First-principles data

With r²SCAN, we obtain for a (100)-oriented surface of La5Ru3Al2 (I213) (La termination above La2Ru2) a vacuum work function of 2.75 eV.

Calculations on a (100)-oriented surface of Cu2PSe4 (I-42m) (2 Se termination above Cu2P) with r²SCAN yield a vacuum work function of 5.59 eV.

With r²SCAN, we obtain for a (01-12)-oriented surface of Ca3Ni7B2 (R-3m) (a half layer of Ni termination above Ca) a vacuum work function of 3.33 eV.

With r²SCAN, we obtain for the (211) surface of Gd4Ru6O19 (I23) (ending in O over O, Ru (out of RuO), Ru and 3 O) a vacuum work function of 5.58 eV.

Calculations on the (100) surface of GdAg2In (Fm-3m) (ending in half a plane of Ag over GdIn) with r²SCAN yield a vacuum work function of 3.88 eV.

Calculations on a (111)-oriented surface of Pr3Tl5 (Cmcm) (Tl termination above Tl and Pr) with r²SCAN yield a vacuum work function of 3.77 eV.

With r²SCAN, we obtain for a (111)-oriented surface of Ti6Pt7Al16 (Fm-3m) (3 Al termination above Al) a vacuum work function of 4.64 eV.

Calculations on the (010) surface of Ti5TaC6 (C2/m) (ending in Ti2C2 over TiTaC2) with r²SCAN yield a vacuum work function of 3.83 eV.

Calculations on a (213)-oriented surface of Nd10Au3As8O10 (I4/m) (As termination above As and 5 O) with r²SCAN yield a vacuum work function of 3.73 eV.

With r²SCAN, we obtain for a (001)-oriented surface of Er2Fe2Si2C (C2/m) (Si termination above Fe) a vacuum work function of 4.92 eV.

With r²SCAN, we obtain for the (111) surface of Fe3Pt (Fm-3m) (ending in Fe over Pt) a vacuum work function of 4.02 eV.

Calculations on a (111)-oriented surface of antiperovskite Sm3TlC (C termination above Sm3Tl) with r²SCAN yield a vacuum work function of 3.02 eV.